Simulation summary

r2SCAN-D4/SMD//B3LYP-D4 run on aqueous Si–N bond breaking in Si(NHSiH3)2F–NHSiH3 (model cluster for silicon nitride) by HOAc, 3 additional explicit water molecules, 1 M etchant, associative mechanism (remark: this method missed its lab check; the change with temperature is unreliable; ωB97M-V's Si-N barriers are far below those from measured etch rates) finished: log10 of the pseudo-first-order Eyring rate constant per bond in s⁻¹ at 80 °C and 1 mol/L etchant = 3.8
LC-ωPBE-D3(BJ)/SMD//B3LYP-D4 run on Ge-Ge bond oxidation of GeH(GeH3)(OH)-GeH3 (germanium cluster model) by H2O2 with NH3 in aqueous solution, microsolvated by 3 additional waters, 1 M etchant with its components preassociated, oxidation in a single step (remark: this method missed its lab check; the change with temperature is unreliable; ωB97M-V's barriers for Ge and SiGe are far above those from measured etch rates) finished: common logarithm of the transition-state theory (TST) rate per bond per second with 1 molar pre-associated etchant at 80 °C = -8.8
LC-ωPBE-D3(BJ)/SMD//B3LYP-D4 run on the aqueous cleavage of the Si-N bond of SiF3-NHSiF3 (a cluster model of silicon nitride) by water, 3 further explicit waters, in pure water, associative path (remark: this method missed its lab check; the change with temperature is unreliable; ωB97M-V's Si-N barriers are far below those from measured etch rates) finished: log10 of the Eyring rate constant per bond (s⁻¹) in pure water at 80 °C = 7.8, log10 of the Eyring rate constant per bond (s⁻¹) in pure water at 160 °C = 7.3
LC-ωPBE-D3(BJ)/SMD//B3LYP-D4 run on the aqueous cleavage of the Si-N bond of SiF3-N(SiH3)2 (a cluster model of silicon nitride) by acid hydrolysis with H3O⁺, 6 further explicit waters, etchant at 1 mol/L, associative path (remark: this method missed its lab check; the change with temperature is unreliable; probably too high, as the hydronium must stay beside the bond; ωB97M-V's Si-N barriers are far below those from measured etch rates) finished: log10 of the pseudo-first-order Eyring rate constant per bond in s⁻¹ at 80 °C and 1 mol/L etchant = 5.2, log10 of the pseudo-first-order Eyring rate constant per bond in s⁻¹ at 160 °C and 1 mol/L etchant = 4.9
r2SCAN-D4/SMD//B3LYP-D4 run on aqueous oxidation of the Ge-Ge bond of GeH2-Ge on an edge of a ten-atom cage cut from germanium and capped with H, as on a (100) face (a cluster model of germanium) by H2O2, one-step oxidation, [etchant] = 1 M, 3 extra explicit H2O (remark: this method missed its lab check; the change with temperature is unreliable; B3LYP-D4 and ωB97M-V disagree, so the saddle may be misplaced; ωB97M-V's barriers for Ge and SiGe are far above those from measured etch rates) finished: log10 of the pseudo-first-order Eyring rate constant per bond in s⁻¹ at 80 °C and 1 mol/L etchant = -4.1
r2SCAN-D4/SMD//B3LYP-D4 run on aqueous scission of the Si-Si bond in SiF2-Si by HF2⁻ together with NH4⁺ on the edge of a 10-atom silicon cage terminated with H, a cluster model of Si (100), microsolvated by 3 additional H2O, c(preassociated etchant) = 1 mol/L, associative path (remark: this method missed its lab check; the change with temperature is unreliable) finished: common logarithm of the transition-state theory (TST) rate per bond per second with 1 molar pre-associated etchant at 80 °C = 3.8
PBE0-D3(BJ)/SMD//B3LYP-D4 run on aqueous cleavage of the Si-O bond of Si(CH2OH)(OH)2-OSiH3 (a cluster model of a low-k film or a silane's monolayer) by water, in neat water with 3 additional explicit waters, associative route (remark: this method missed its lab check; the change with temperature is unreliable) finished: log10 of the Eyring rate constant per bond (s⁻¹) in pure water at 80 °C = 0.3, log10 of the Eyring rate constant per bond (s⁻¹) in pure water at 160 °C = 0.7
PBE0-D3(BJ)/SMD//B3LYP-D4 run on aqueous-phase hydrolysis of the Sn-O linkage by water in the Sn(OH)3-OSn(OH)3 cluster representing SnO2, hydrolysis in pure H₂O, 6 explicit waters in addition to the reactants (remark: this method missed its lab check; the change with temperature is unreliable; a structure keeps a stray imaginary mode; the metal has fewer neighbors than in many solids, so may react far more easily than its film; the metal may hold too few waters; ωB97M-V's barriers on metals are below measured ones; forms with a further bridge, which can be much lower, were left out) finished: log10 of the Eyring rate constant per bond (s⁻¹) in pure water at 80 °C = 5.1, log10 of the Eyring rate constant per bond (s⁻¹) in pure water at 160 °C = 6.4
r2SCAN-D4/SMD//B3LYP-D4 run on peracetic acid/HF-mediated oxidation of the Ge-Ge bond of Ge(GeH3)2(OH)-GeH3 (cluster model for Ge) in water, 3 additional explicit water molecules, 1 M preassociated etchant, stepwise oxidation (remark: this method missed its lab check; the change with temperature is unreliable; ωB97M-V's barriers for Ge and SiGe are far above those from measured etch rates) finished: common logarithm of the transition-state theory (TST) rate per bond per second with 1 molar pre-associated etchant at 80 °C = 2.3
r2SCAN-D4/SMD//B3LYP-D4 run on rupture of the Si-O bond in Si(OH)3-OC(O)CH3, a deposited SiO2 cluster model, by HF (aq), 3 additional explicit water molecules, 1 M etchant, associative mechanism (remark: this method missed its lab check; the change with temperature is unreliable) finished: log10 of the pseudo-first-order Eyring rate constant per bond in s⁻¹ at 80 °C and 1 mol/L etchant = 6.7
r2SCAN-D4/SMD//B3LYP-D4 run on Si-H bond scission in SiH(SiH3)2-H by OH⁻ and N(CH3)4⁺ in aqueous solution (model of silicon), microsolvated by 3 additional H2O, c(preassociated etchant) = 1 mol/L, associative path (remark: this method missed its lab check; the change with temperature is unreliable; rough, as its top isn't a saddle) finished: common logarithm of the transition-state theory (TST) rate per bond per second with 1 molar pre-associated etchant at 80 °C = 1.2
r2SCAN-D4/SMD//B3LYP-D4 run on oxidative attack of aqueous H2O2, together with HCl, on the Si–Ge bond of the SiGe model cluster Si(OH)3-GeH3, 3 additional explicit water molecules, 1 M preassociated etchant, stepwise oxidation (remark: this method missed its lab check; the change with temperature is unreliable; ωB97M-V's barriers for Ge and SiGe are far above those from measured etch rates) finished: common logarithm of the transition-state theory (TST) rate per bond per second with 1 molar pre-associated etchant at 80 °C = 3.8
r2SCAN-D4/SMD//B3LYP-D4 run on the aqueous oxidation of the Si-Si bond of SiH(OSiH3)(SiH3)-SiH3 (a cluster model of silicon's native oxide) by H2O2 with NH3, 3 further explicit waters, etchant at 1 mol/L, its parts already together, multistep oxidation (remark: this method missed its lab check; the change with temperature is unreliable) finished: common logarithm of the transition-state theory (TST) rate per bond per second with 1 molar pre-associated etchant at 80 °C = 6.7
LC-ωPBE-D3(BJ)/SMD//B3LYP-D4 run on reaction GeH(GeH3)(OH)-GeH3 + NH2O⁻ (Ge-Ge cleavage, aqueous, Ge cluster model), 3 additional explicit water molecules, 1 M etchant, associative mechanism (remark: this method missed its lab check; the change with temperature is unreliable; ωB97M-V's barriers for Ge and SiGe are far above those from measured etch rates) finished: log10 of the pseudo-first-order Eyring rate constant per bond in s⁻¹ at 80 °C and 1 mol/L etchant = -0.7
ωB97M-V/C-PCM//B3LYP-D4 run on Si-H scission by NH2O⁻ (aq., SiH2(GeH3)-H cluster for SiGe), 3 additional explicit water molecules, 1 M etchant, associative mechanism (remark: this method missed its lab check; the change with temperature is unreliable) finished: log10 of the pseudo-first-order Eyring rate constant per bond in s⁻¹ at 80 °C and 1 mol/L etchant = 1.9
DLPNO-CCSD(T)/CBS//B3LYP-D4 plus ωB97M-V/SMD solvation run on the aqueous cleavage of the Si-O bond of SiF3-OSiH3 (a cluster model of SiO2) by water, no further explicit waters, etchant at 1 mol/L, associative path (remark: this method missed its lab check; the change with temperature is unreliable) finished: log10 of the Eyring rate constant per bond (s⁻¹) in pure water at 80 °C = -6.3, log10 of the Eyring rate constant per bond (s⁻¹) in pure water at 160 °C = -3.6
r2SCAN-D4/SMD//B3LYP-D4 run on the aqueous cleavage of the Ge-O bond of Ge(OH)3-OGe(OH)3 (a cluster model of GeO2) by acid hydrolysis with H3O⁺, 4 further explicit waters, etchant at 1 mol/L, associative path (remark: this method missed its lab check; the change with temperature is unreliable; probably too high, as the hydronium must stay beside the bond) finished: log10 of the pseudo-first-order Eyring rate constant per bond in s⁻¹ at 80 °C and 1 mol/L etchant = 5.3, log10 of the pseudo-first-order Eyring rate constant per bond in s⁻¹ at 160 °C and 1 mol/L etchant = 4.4
LC-ωPBE-D3(BJ)/SMD//B3LYP-D4 run on aqueous oxidation of the Si-H bond of Si-H at a corner of a ten-atom cage cut from silicon and capped with H, as on a (111) face (a cluster model of silicon) by peracetic acid with HF, microsolvated by 3 additional waters, 1 M etchant with its components preassociated, oxidation in a single step (remark: this method missed its lab check; the change with temperature is unreliable) finished: common logarithm of the transition-state theory (TST) rate per bond per second with 1 molar pre-associated etchant at 80 °C = -11.4
ωB97M-V/C-PCM//B3LYP-D4 run on the aqueous cleavage of the Al-N bond of Al(OH)F(H2O)-NHAl(OH)2(H2O) (a cluster model of AlN) by F⁻, 3 further explicit waters, etchant at 1 mol/L, a path on which the metal first binds the new group (remark: this method missed its lab check; the change with temperature is unreliable; the metal has fewer neighbors than in many solids, so may react far more easily than its film; the metal may hold too few waters; ωB97M-V's barriers on metals are below measured ones; forms with a further bridge, which can be much lower, were left out) finished: log10 of the pseudo-first-order Eyring rate constant per bond in s⁻¹ at 80 °C and 1 mol/L etchant = 7.5
ωB97M-V/C-PCM//B3LYP-D4 run on Si–Ge bond cleavage in SiH3-GeH3 (a cluster model of SiGe) by NH2O⁻ in aqueous solution, 3 additional explicit water molecules, 1 M etchant, associative mechanism (remark: this method missed its lab check; the change with temperature is unreliable; ωB97M-V's barriers for Ge and SiGe are far above those from measured etch rates) finished: log10 of the pseudo-first-order Eyring rate constant per bond in s⁻¹ at 80 °C and 1 mol/L etchant = 5.9
LC-ωPBE-D3(BJ)/SMD//B3LYP-D4 run on aqueous reaction SiF3-NHSi(NH2)3 + OH⁻ (Si–N scission, SiN_x cluster model), 3 additional explicit water molecules, 1 M etchant, associative mechanism (remark: this method missed its lab check; the change with temperature is unreliable; ωB97M-V's Si-N barriers are far below those from measured etch rates) finished: log10 of the pseudo-first-order Eyring rate constant per bond in s⁻¹ at 80 °C and 1 mol/L etchant = 4.1
PBE0-D3(BJ)/SMD//B3LYP-D4 run on Si–H oxidation in SiH(GeH3)(OH)–H (SiGe model cluster) by HO2⁻(aq), microsolvated by 3 additional H2O, c(etchant) = 1 mol/L, oxidation in multiple steps (remark: this method missed its lab check; the change with temperature is unreliable) finished: log10 of the pseudo-first-order Eyring rate constant per bond in s⁻¹ at 80 °C and 1 mol/L etchant = 4.8
PBE0-D3(BJ)/SMD//B3LYP-D4 run on aqueous-phase scission of the Si-O linkage by H3PO4 in the Si(CH3)(OH)2-OSiH3 cluster representing a low-κ SiCOH dielectric, 4 additional explicit water molecules, 1 M etchant, associative mechanism (remark: this method missed its lab check; the change with temperature is unreliable) finished: log10 of the pseudo-first-order Eyring rate constant per bond in s⁻¹ at 80 °C and 1 mol/L etchant = 0.4, log10 of the pseudo-first-order Eyring rate constant per bond in s⁻¹ at 160 °C and 1 mol/L etchant = 0.7
LC-ωPBE-D3(BJ)/SMD//B3LYP-D4 run on the aqueous cleavage of the Si-O bond of SiF3-OB(OH)2 (a cluster model of borosilicate glass) by acid hydrolysis with H3O⁺, 3 further explicit waters, etchant at 1 mol/L, associative path (remark: this method missed its lab check; the change with temperature is unreliable; probably too high, as the hydronium must stay beside the bond) finished: log10 of the pseudo-first-order Eyring rate constant per bond in s⁻¹ at 80 °C and 1 mol/L etchant = 1.6, log10 of the pseudo-first-order Eyring rate constant per bond in s⁻¹ at 160 °C and 1 mol/L etchant = 1.7
PBE0-D3(BJ)/SMD//B3LYP-D4 run on B(OH)2-OSi(OH)3 + F⁻ reaction in water (B-O cleavage, borosilicate glass cluster model), 6 additional explicit water molecules, 1 M etchant, associative mechanism (remark: this method missed its lab check; the change with temperature is unreliable) finished: log10 of the pseudo-first-order Eyring rate constant per bond in s⁻¹ at 80 °C and 1 mol/L etchant = 4.3
PBE0-D3(BJ)/SMD//B3LYP-D4 run on aqueous cleavage of the In-O bond of In(OH)2(H2O)-OGa(OH)2(H2O) (a cluster model of an oxide of In, Ga, Zn or Sn, such as IGZO or ITO) by HF with H3O⁺, route starting with metal binding of the new group, in 1 M pre-associated etchant with 3 extra explicit solvent waters (remark: this method missed its lab check; the change with temperature is unreliable; the metal has fewer neighbors than in many solids, so may react far more easily than its film; the metal may hold too few waters; ωB97M-V's barriers on metals are below measured ones; forms with a further bridge, which can be much lower, were left out) finished: common logarithm of the transition-state theory (TST) rate per bond per second with 1 molar pre-associated etchant at 80 °C = 5.6
r2SCAN-D4/SMD//B3LYP-D4 run on aqueous cleavage of the Si-O bond of Si-OH at a corner of the cube Si8O12, whose other corners bear H (a cluster model of SiO2) by water (helped by H3PO4), 3 additional explicit water molecules, 1 M etchant, associative mechanism (remark: this method missed its lab check; the change with temperature is unreliable) finished: log10 of the pseudo-first-order Eyring rate constant per bond in s⁻¹ at 80 °C and 1 mol/L etchant = 0.2, log10 of the pseudo-first-order Eyring rate constant per bond in s⁻¹ at 160 °C and 1 mol/L etchant = 0.4
PBE0-D3(BJ)/SMD//B3LYP-D4 run on the aqueous cleavage of the Si-Si bond of SiH3-SiH3 (a cluster model of silicon) by water, no further explicit waters, etchant at 1 mol/L, direct path with no adduct (remark: this method missed its lab check; the change with temperature is unreliable) finished: log10 of the Eyring rate constant per bond (s⁻¹) in pure water at 80 °C = -13.6, log10 of the Eyring rate constant per bond (s⁻¹) in pure water at 160 °C = -9.5
PBE0-D3(BJ)/SMD//B3LYP-D4 run on Sc–O bond cleavage in ScCl2(H2O)-OSc(OH)2(H2O) (a cluster model of Sc2O3) by HF2⁻ in aqueous solution, 3 extra explicit H2O, [etchant] = 1 M, incoming ligand coordinates to the metal first (remark: this method missed its lab check; the change with temperature is unreliable; the metal has fewer neighbors than in many solids, so may react far more easily than its film; the metal may hold too few waters; ωB97M-V's barriers on metals are below measured ones; forms with a further bridge, which can be much lower, were left out) finished: log10 of the pseudo-first-order Eyring rate constant per bond in s⁻¹ at 80 °C and 1 mol/L etchant = 6.1
r2SCAN-D4/SMD//B3LYP-D4 run on cleavage of the Ge–O bond by H3PO4 in water for the Ge(SiH3)3-OH cluster model of SiGe, 3 more waters included explicitly, 1 mol dm⁻³ etchant, proceeds directly with no adduct (remark: this method missed its lab check; the change with temperature is unreliable) finished: log10 of the pseudo-first-order Eyring rate constant per bond in s⁻¹ at 80 °C and 1 mol/L etchant = 4.2, log10 of the pseudo-first-order Eyring rate constant per bond in s⁻¹ at 160 °C and 1 mol/L etchant = 3.8
DLPNO-CCSD(T)/CBS//B3LYP-D4 plus ωB97M-V/SMD solvation run on the aqueous cleavage of the B-O bond of [BF3-OH]⁻ by HF with H3O⁺, 3 further explicit waters, etchant at 1 mol/L, its parts already together, direct path with no adduct (remark: this method missed its lab check; the change with temperature is unreliable) finished: common logarithm of the transition-state theory (TST) rate per bond per second with 1 molar pre-associated etchant at 80 °C = 1.7
r2SCAN-D4/SMD//B3LYP-D4 run on the aqueous cleavage of the Sn-O bond of Sn(OH)3-OSn(OH)3 (a cluster model of SnO2) by HO2⁻ (keeping its O-O bond), 3 further explicit waters, etchant at 1 mol/L, a path on which the metal first binds the new group (remark: this method missed its lab check; the change with temperature is unreliable; rough, as its top isn't a saddle; the metal has fewer neighbors than in many solids, so may react far more easily than its film; the metal may hold too few waters; ωB97M-V's barriers on metals are below measured ones; forms with a further bridge, which can be much lower, were left out) finished: log10 of the pseudo-first-order Eyring rate constant per bond in s⁻¹ at 80 °C and 1 mol/L etchant = 6.3